Computed values

1. CH2C(CH)C(CH2)CH2* → CH2C(CH2)C(CH)CH* + H* step on ruthenium/silicon-terminated CsCl-type RuSi(110): harmonic transition-state theory on optB88-vdW//rev-vdW-DF2 (remark: the same calculation in rev-vdW-DF2 missed its lab check on barriers) log10 of the rate constant of the forward reaction in s⁻¹ at 200 °C 6.4, log10 of the rate constant of the forward reaction in s⁻¹ at 300 °C 7.6, log10 of the rate constant of the forward reaction in s⁻¹ at 400 °C 8.4
2. the reaction Ir(CH2CHCH2)3* → Ir(CH2CHCH2)2(CH2CHCH)* + H* on Al/Ir-terminated IrAl(110): harmonic transition-state theory on rev-vdW-DF2 (remark: this method missed its lab check on barriers; the barrier may be too low, as DFT didn't follow the whole path) log10 of the rate constant of the forward reaction in s⁻¹ at 200 °C 10.6, log10 of the rate constant of the forward reaction in s⁻¹ at 300 °C 11.1, log10 of the rate constant of the forward reaction in s⁻¹ at 400 °C 11.4, log10 of the backward rate constant in site⁻¹ s⁻¹ at 300 °C and unit coverages -12.4, log10 of the reactive uptake coefficient per gas-surface collision at T = 300 °C -1.1
3. CH2CH* → CH2* + CH* on the N-terminated ε-TaN(10-11) surface: harmonic transition-state theory on r²SCAN+rVV10//rev-vdW-DF2 (remark: the same calculation in rev-vdW-DF2 missed its lab check on barriers) log10 of the rate constant of the forward reaction in s⁻¹ at 200 °C 0.2, log10 of the rate constant of the forward reaction in s⁻¹ at 300 °C 2.6, log10 of the rate constant of the forward reaction in s⁻¹ at 400 °C 4.2, log10 of the backward rate constant in site⁻¹ s⁻¹ at 300 °C and unit coverages -3.6
4. SiH2Br2_ads → SiH2Br_ads + Br_ads on silicon-terminated TaSi2(10-12): harmonic transition-state theory on optB88-vdW//rev-vdW-DF2 (remark: the same calculation in rev-vdW-DF2 missed its lab check on barriers; it probably has a faster way to split) log10 of the rate constant of the forward reaction in s⁻¹ at 200 °C 10.5, log10 of the rate constant of the forward reaction in s⁻¹ at 300 °C 10.8, log10 of the rate constant of the forward reaction in s⁻¹ at 400 °C 11.1, log10 of the backward rate constant in site⁻¹ s⁻¹ at 300 °C and unit coverages 4.8, log10 of the reactive uptake coefficient per gas-surface collision at T = 300 °C 0.0
5. dissociation of Al(N(CH3)2)2(Cp)* into Al(N(CH3)2)(Cp)* and N(CH3)2* on Al/Ni-terminated NiAl(110): harmonic transition-state theory on rev-vdW-DF2 (remark: this method missed its lab check on barriers) log10 of the rate constant of the forward reaction in s⁻¹ at 200 °C 6.6, log10 of the rate constant of the forward reaction in s⁻¹ at 300 °C 7.8, log10 of the rate constant of the forward reaction in s⁻¹ at 400 °C 8.6, log10 of the backward rate constant in site⁻¹ s⁻¹ at 300 °C and unit coverages 7.6, log10 of the reactive uptake coefficient per gas-surface collision at T = 300 °C 0.0
6. step from cyclo[C(C(CH3)2)CHCHC(CH3)(O)CHCH]* and O* (initial state) to cyclo[C(C(CH2)(CH3))CHCHC(CH3)(O)CHCH]* and OH* (final state) on the Ru(10-11) facet: harmonic transition-state theory on RPBE//rev-vdW-DF2 log10 k_fwd (s⁻¹ per site, unit coverages) at 200 °C 0.3, log10 k_fwd (s⁻¹ per site, unit coverages) at 300 °C 2.6, log10 k_fwd (s⁻¹ per site, unit coverages) at 400 °C 4.2, log10 of the backward rate constant in site⁻¹ s⁻¹ at 300 °C and unit coverages 4.1
7. CH3N_ads → CH2N_ads + H_ads on silicon-terminated CoSi2(111): harmonic transition-state theory on RPBE//rev-vdW-DF2 log10 of the rate constant of the forward reaction in s⁻¹ at 200 °C 5.1, log10 of the rate constant of the forward reaction in s⁻¹ at 300 °C 6.3, log10 of the rate constant of the forward reaction in s⁻¹ at 400 °C 7.2, log10 of the backward rate constant in site⁻¹ s⁻¹ at 300 °C and unit coverages 4.8
8. elementary step CH2CHC* + * → CHCHC* + H* on Rh(211): harmonic transition-state theory on RPBE//rev-vdW-DF2 log10 of the rate constant of the forward reaction in s⁻¹ at 200 °C 9.9, log10 of the rate constant of the forward reaction in s⁻¹ at 300 °C 10.4, log10 of the rate constant of the forward reaction in s⁻¹ at 400 °C 10.8, log10 of the backward rate constant in site⁻¹ s⁻¹ at 300 °C and unit coverages 7.7
9. reaction Co(iPr-dad)* → Co* + iPr-dad* on Al/Co-terminated CoAl(110), iPr-dad: 1,4-diisopropyl-1,4-diazabutadiene: harmonic transition-state theory on r²SCAN+rVV10//rev-vdW-DF2 (remark: the same calculation in rev-vdW-DF2 missed its lab check on barriers; the energy of spin polarization is rev-vdW-DF2's; the program warned about an electronic state; may be too high, as its change with spin is borrowed; DFT didn't follow the whole path; the slab's lower magnetic state isn't used) log10 of the rate constant of the forward reaction in s⁻¹ at 200 °C 0.1, log10 of the rate constant of the forward reaction in s⁻¹ at 300 °C 2.4, log10 of the rate constant of the forward reaction in s⁻¹ at 400 °C 4.0, log10 of the backward rate constant in site⁻¹ s⁻¹ at 300 °C and unit coverages 0.7
10. reaction cyclo[CH(Si)CHCHCHCH]* → (Cp)* + Si* on Si-terminated tetragonal MoSi2(112): harmonic transition-state theory on optB88-vdW//rev-vdW-DF2 (remark: the same calculation in rev-vdW-DF2 missed its lab check on barriers) log10 of the rate constant of the forward reaction in s⁻¹ at 200 °C 10.1, log10 of the rate constant of the forward reaction in s⁻¹ at 300 °C 10.9, log10 of the rate constant of the forward reaction in s⁻¹ at 400 °C 11.4
11. the reaction Ti(HBr)(NH2)Br3* → Ti(NH2)Br3* + HBr* on N/Ti-terminated TiN(100): harmonic transition-state theory on r²SCAN+rVV10//rev-vdW-DF2 (remark: the same calculation in rev-vdW-DF2 missed its lab check on barriers; a bond is so stretched that an adsorbate may be little more than its pieces; freeing the products takes more than this barrier; only an estimate, as no saddle converged; a reactant or product has no intact minimum) log10 of the rate constant of the forward reaction in s⁻¹ at 200 °C 11.2, log10 of the rate constant of the forward reaction in s⁻¹ at 300 °C 11.3, log10 of the rate constant of the forward reaction in s⁻¹ at 400 °C 11.4
12. elementary step SiHF2* + * → SiF2* + H* on Ir(211): harmonic transition-state theory on r²SCAN+rVV10//rev-vdW-DF2 (remark: the same calculation in rev-vdW-DF2 missed its lab check on barriers; the saddle is mainly another motion than the bond's breaking) log10 of the rate constant of the forward reaction in s⁻¹ at 200 °C 11.6, log10 of the rate constant of the forward reaction in s⁻¹ at 300 °C 11.7, log10 of the rate constant of the forward reaction in s⁻¹ at 400 °C 11.8, log10 of the backward rate constant in site⁻¹ s⁻¹ at 300 °C and unit coverages -1.4
13. the reaction AlH(N(CH3)2)2* → Al(N(CH3)2)2* + H* on Al-terminated Al3Ta(110): harmonic transition-state theory on RPBE//rev-vdW-DF2 (remark: no saddle was found on the path) log10 of the rate constant of the forward reaction in s⁻¹ at 200 °C 6.7, log10 of the rate constant of the forward reaction in s⁻¹ at 300 °C 8.1, log10 of the rate constant of the forward reaction in s⁻¹ at 400 °C 9.0, log10 of the reactive uptake coefficient per gas-surface collision at T = 300 °C 0.0
14. reaction MoH2Cp2* + H* → MoH2(Cp)* + CpH* on Mo(110) precovered with 4.6 H per nm², slab area 1.75 × 10⁻¹⁴ cm² per cell: harmonic transition-state theory on rev-vdW-DF2 (remark: this method missed its lab check on clean surfaces' barriers; the barrier may be too low, as DFT didn't follow the whole path; DFT didn't follow the whole path; may be too fast, as any rise to the separated fragments isn't counted) log10 k_fwd (s⁻¹ per site, unit coverages) at 200 °C -0.1, log10 k_fwd (s⁻¹ per site, unit coverages) at 300 °C 2.2, log10 k_fwd (s⁻¹ per site, unit coverages) at 400 °C 3.8
15. *CH3CH2NHCH3 → *CH3CHNHCH3 + *H on the Ni/Si-terminated NiSi(111) facet: harmonic transition-state theory on RPBE//rev-vdW-DF2 (remark: a much lower path may exist; no saddle was found on the path) log10 of the rate constant of the forward reaction in s⁻¹ at 200 °C 3.8, log10 of the rate constant of the forward reaction in s⁻¹ at 300 °C 5.8, log10 of the rate constant of the forward reaction in s⁻¹ at 400 °C 7.2, log10 of the backward rate constant in site⁻¹ s⁻¹ at 300 °C and unit coverages 3.8, log10 of the reactive uptake coefficient per gas-surface collision at T = 300 °C -6.5
16. elementary step CH3F* + * → CH3* + F* on Cu(111): harmonic transition-state theory on rev-vdW-DF2 (remark: this method missed its lab check on barriers) log10 of the rate constant of the forward reaction in s⁻¹ at 200 °C -0.1, log10 of the rate constant of the forward reaction in s⁻¹ at 300 °C 2.3, log10 of the rate constant of the forward reaction in s⁻¹ at 400 °C 4.0, log10 of the backward rate constant in site⁻¹ s⁻¹ at 300 °C and unit coverages 0.7, log10 of the reactive uptake coefficient per gas-surface collision at T = 300 °C -10.4
17. bond scission in SiCl3I* yielding SiCl3* + I* on Si-terminated TiSi(210) (axes chosen so that b < c < a): harmonic transition-state theory on optB88-vdW//rev-vdW-DF2 (remark: the same calculation in rev-vdW-DF2 missed its lab check on barriers) log10 of the rate constant of the forward reaction in s⁻¹ at 200 °C 10.5, log10 of the rate constant of the forward reaction in s⁻¹ at 300 °C 10.9, log10 of the rate constant of the forward reaction in s⁻¹ at 400 °C 11.1, log10 of the backward rate constant in site⁻¹ s⁻¹ at 300 °C and unit coverages -3.9, log10 of the reactive uptake coefficient per gas-surface collision at T = 300 °C 0.0
18. surface reaction H2O* → OH* + H* on the Al-terminated γ-TiAl(110) surface: harmonic transition-state theory on optB88-vdW//rev-vdW-DF2 (remark: the same calculation in rev-vdW-DF2 missed its lab check on barriers) log10 of the rate constant of the forward reaction in s⁻¹ at 200 °C 9.9, log10 of the rate constant of the forward reaction in s⁻¹ at 300 °C 10.2, log10 of the rate constant of the forward reaction in s⁻¹ at 400 °C 10.4, log10 of the backward rate constant in site⁻¹ s⁻¹ at 300 °C and unit coverages -1.0, log10 of the reactive uptake coefficient per gas-surface collision at T = 300 °C -0.4
19. surface decomposition of SiF2N(CH3)2* to SiFN(CH3)2* + F* on the Si termination of TiSi2(111) in the C54 phase: harmonic transition-state theory on RPBE//rev-vdW-DF2 log10 of the rate constant of the forward reaction in s⁻¹ at 200 °C 6.5, log10 of the rate constant of the forward reaction in s⁻¹ at 300 °C 7.8, log10 of the rate constant of the forward reaction in s⁻¹ at 400 °C 8.7, log10 of the backward rate constant in site⁻¹ s⁻¹ at 300 °C and unit coverages 13.0
20. elementary step CH3CH2CH2CH2* + * → CH3CH2CH2CH* + H* on W(110): harmonic transition-state theory on optB88-vdW//rev-vdW-DF2 (remark: the same calculation in rev-vdW-DF2 missed its lab check on barriers) log10 of the rate constant of the forward reaction in s⁻¹ at 200 °C 9.4, log10 of the rate constant of the forward reaction in s⁻¹ at 300 °C 10.0, log10 of the rate constant of the forward reaction in s⁻¹ at 400 °C 10.5, log10 of the backward rate constant in site⁻¹ s⁻¹ at 300 °C and unit coverages 4.8
21. the reaction chain-C6* → CCCCC* + C* on Al-terminated Al3Ti(110), chain-C6: a chain of bare carbon atoms: harmonic transition-state theory on rev-vdW-DF2 (remark: this method missed its lab check on barriers; the barrier may be too low, as DFT didn't follow the whole path) log10 of the rate constant of the forward reaction in s⁻¹ at 200 °C -0.1, log10 of the rate constant of the forward reaction in s⁻¹ at 300 °C 2.1, log10 of the rate constant of the forward reaction in s⁻¹ at 400 °C 3.7, log10 of the backward rate constant in site⁻¹ s⁻¹ at 300 °C and unit coverages 5.2
22. SiH3F(ads) → SiH2F(ads) + H(ads) on Si-terminated tetragonal WSi2(112): harmonic transition-state theory on rev-vdW-DF2 (remark: this method missed its lab check on barriers) log10 of the rate constant of the forward reaction in s⁻¹ at 200 °C 9.3, log10 of the rate constant of the forward reaction in s⁻¹ at 300 °C 9.6, log10 of the rate constant of the forward reaction in s⁻¹ at 400 °C 9.9, log10 of the backward rate constant in site⁻¹ s⁻¹ at 300 °C and unit coverages 0.8, log10 of the reactive uptake coefficient per gas-surface collision at T = 300 °C -2.9
23. dissociation of adsorbed SiIN(CH3)2 into adsorbed N(CH3)2 and SiI on the Si-terminated Mo3Si(110) surface: harmonic transition-state theory on optB88-vdW//rev-vdW-DF2 (remark: the same calculation in rev-vdW-DF2 missed its lab check on barriers) log10 of the rate constant of the forward reaction in s⁻¹ at 200 °C 6.2, log10 of the rate constant of the forward reaction in s⁻¹ at 300 °C 7.6, log10 of the rate constant of the forward reaction in s⁻¹ at 400 °C 8.5, log10 of the backward rate constant in site⁻¹ s⁻¹ at 300 °C and unit coverages 9.8
24. reaction iPr-dad* → 2 CH3CH(CH3)NCH* on Ni(111), iPr-dad: 1,4-diisopropyl-1,4-diazabutadiene: harmonic transition-state theory on r²SCAN+rVV10//rev-vdW-DF2 (remark: the same calculation in rev-vdW-DF2 missed its lab check on barriers) log10 of the rate constant of the forward reaction in s⁻¹ at 200 °C 7.3, log10 of the rate constant of the forward reaction in s⁻¹ at 300 °C 8.3, log10 of the rate constant of the forward reaction in s⁻¹ at 400 °C 9.1, log10 of the backward rate constant in site⁻¹ s⁻¹ at 300 °C and unit coverages 7.7, log10 of the reactive uptake coefficient per gas-surface collision at T = 300 °C 0.0
25. surface reaction SiHN(C(CH3)(NCH3))(CH3)(ads) → Me-amd(ads) + SiH(ads) on CoSi(100) (Co/Si termination), Me-amd: N,N'-dimethylacetamidinate: harmonic transition-state theory on optB88-vdW//rev-vdW-DF2 (remark: the same calculation in rev-vdW-DF2 missed its lab check on barriers) log10 of the rate constant of the forward reaction in s⁻¹ at 200 °C 12.3, log10 of the rate constant of the forward reaction in s⁻¹ at 300 °C 12.4, log10 of the rate constant of the forward reaction in s⁻¹ at 400 °C 12.5, log10 of the backward rate constant in site⁻¹ s⁻¹ at 300 °C and unit coverages 9.0
26. the reaction HI* + O* → OH* + I* on Co(0001): harmonic transition-state theory on RPBE//rev-vdW-DF2 (remark: no saddle, as the path falls straight to the products) log10 k_fwd (s⁻¹ per site, unit coverages) at 200 °C 12.0, log10 k_fwd (s⁻¹ per site, unit coverages) at 300 °C 12.1, log10 k_fwd (s⁻¹ per site, unit coverages) at 400 °C 12.2, log10 of the backward rate constant in site⁻¹ s⁻¹ at 300 °C and unit coverages -1.9
27. transfer of one chlorine atom from adsorbed MoO(NH3)Cl3 to the Mo/N-terminated β-Mo2N(001) surface to leave adsorbed MoO(NH3)Cl2: harmonic transition-state theory on rev-vdW-DF2 (remark: this method missed its lab check on barriers) log10 of the rate constant of the forward reaction in s⁻¹ at 200 °C 7.3, log10 of the rate constant of the forward reaction in s⁻¹ at 300 °C 8.3, log10 of the rate constant of the forward reaction in s⁻¹ at 400 °C 9.0, log10 of the backward rate constant in site⁻¹ s⁻¹ at 300 °C and unit coverages 8.2
28. reaction Rh(acac)(CO)2* → Rh(CO)2* + acac* on Al/Rh-terminated RhAl(110), acac: acetylacetonate: harmonic transition-state theory on r²SCAN+rVV10//rev-vdW-DF2 (remark: the same calculation in rev-vdW-DF2 missed its lab check on barriers; the barrier may be too low, as DFT didn't follow the whole path) log10 of the rate constant of the forward reaction in s⁻¹ at 200 °C 8.9, log10 of the rate constant of the forward reaction in s⁻¹ at 300 °C 9.9, log10 of the rate constant of the forward reaction in s⁻¹ at 400 °C 10.6, log10 of the backward rate constant in site⁻¹ s⁻¹ at 300 °C and unit coverages 3.6, log10 of the reactive uptake coefficient per gas-surface collision at T = 300 °C 0.0
29. cyclo[CCH2CH2CHCHCHCH2CH]* → cyclo[CCH2CHCHCHCHCH2CH]* + H* on Al-terminated θ-CuAl2(001): harmonic transition-state theory on rev-vdW-DF2 (remark: this method missed its lab check on barriers) log10 of the rate constant of the forward reaction in s⁻¹ at 200 °C 1.7, log10 of the rate constant of the forward reaction in s⁻¹ at 300 °C 3.7, log10 of the rate constant of the forward reaction in s⁻¹ at 400 °C 5.1, log10 of the backward rate constant in site⁻¹ s⁻¹ at 300 °C and unit coverages 7.0
30. Ir(CH2CHCH2)(CO)* → Ir(CH2CHCH2)* + CO* reaction on silicon-terminated IrSi(011) (axes b < a < c): harmonic transition-state theory on RPBE//rev-vdW-DF2 (remark: the barrier may be too low, as DFT didn't follow the whole path) log10 of the rate constant of the forward reaction in s⁻¹ at 200 °C 7.0, log10 of the rate constant of the forward reaction in s⁻¹ at 300 °C 8.0, log10 of the rate constant of the forward reaction in s⁻¹ at 400 °C 8.7, log10 of the backward rate constant in site⁻¹ s⁻¹ at 300 °C and unit coverages 9.4